Formula & Case & Theory & Remark & Vibrational frequency in the harmonic approximation [cm-1] \\
\hline
α-cristobalite SiO2(101) with 4.9 single silanols per nm² & band of the skeletal bend at C bonded to Mo and O (mixed with the skeletal bend at Mo bonded to five C and O; torsion of OH bonded to Si; the 4th highest in wavenumber of 4 such; one mode per cell) at the reacting site after the step Mo(CO)6 → Mo(CO)5* + CO, 1.6 nm² cell & PBEsol & such values missed their lab check in r2SCAN+rVV10; the product may have lower forms; less sure, as it couples to atoms that were held & 336 \\